Mg1 O6 Pd1 Te1 in P-31c | r²SCAN | volume: 11.2 Å³/atom
C1 Hf3 N2 in Immm | r²SCAN | energy of formation: -1.68 eV/atom
CuCdZnTe3 in C2/m, (001) surface | r2SCAN+rVV10 | surface energy: 0.31 J/m2
Ca4 Cd1 O5 in I4/m | r²SCAN | net moment: 0.00 μB/atom
Sn5As6 in P3m1, (01-12) surface | r²SCAN (remark: perhaps lowered by a distortion) | surface energy: 0.43 J/m2
Hf2V3Si in P63/mmc, (10-10) surface | r²SCAN | surface energy: 2.20 J/m2
Ca1 Hf2 N3 in C2/m | r²SCAN | density: 9.86 g/cm³ | energy above competing phases: 20 meV/atom | cohesive energy: 6.70 eV/atom | states at Fermi level: 0.18 per eV per atom
ordered Hg0.25Zn0.75O in I-4m2 | r²SCAN | electronic permittivity by r2SCAN: 4.78